Computed values

[HSE06] Ta2TiNb12 [I4/m]: computed electronic band gap = 0.00 eV
[GGA-PBEsol] monoclinic ScInTa2O8 [No. 3]: CBM effective mass = 1.36 m_e
[TPSS] Ni6InSb [P4/mmm] (remark: doubtful: it includes the strain energy of another functional's geometry): ΔEf = -0.15 eV atom⁻¹
[HSE06] tetragonal Co3Mo2Al [No. 123]: ΔEf = 0.18 eV atom⁻¹
[MACE-MPA-0 (machine-learned potential)] orthorhombic InAl2B2BiSb4 [No. 44]: bulk modulus B = 54 GPa
[MACE-MPA-0 (machine-learned potential)] tetragonal InPtAu6 [No. 139] (remark: without LO-TO splitting): top zone-centre optical mode = 134 1/cm
[rMS-RPBEl] rhombohedral Hg3Zn2S5 [No. 160] (remark: doubtful: the gap is so narrow that the bands may be inverted): hole conductivity effective mass (directional harmonic mean) = 0.146 m_e
[PET-MAD-S 1.6 (machine-learned potential)] cubic Ba4AsSe3 [No. 221]: ΔEf = -2.05 eV atom⁻¹